[PBEsol] Ni₂MgAs (0 1 0) surface (space group Cmcm), 9.6 Å film: workfunction = 3.75 eV
[v2-sregTM] ordered Mg₀.₂₅Zn₀.₇₅S₀.₂₅Se₀.₇₅ (112̄0) surface (space group P3m1), 9.9 Å film: calculated E_g^dir = 2.512 eV
[SevenNet-0 (machine-learned potential)] Y4Cd2MgZnAs4O4 (space group I-42m): modulus of rigidity (Hill average) = 23.31 GPa, VRH-averaged elastic modulus E = 62.67 GPa, maximum phonon frequency at Γ (simulation cell) = 472.9 cm^-1, enthalpy of mixing ΔH_mix from the P4̄m2 end members Y₂CdZnAs₂O₂ and Y₂CdMgAs₂O₂ = -0.899 meV atom⁻¹, ν (Hill average) = 0.344, longitudinal wave velocity of the polycrystalline aggregate = 4.160 km s⁻¹
[r2SCAN] ordered In₀.₆₂₅Al₀.₃₇₅P₀.₈₇₅Sb₀.₁₂₅ (space group Pm), In_P⁰ (site 7 of 7), 32-atom cell: mean outward NN displacement Δr around the defect = 0.180 Å, maximum displacement of a host atom from its unrelaxed position = 0.324 Å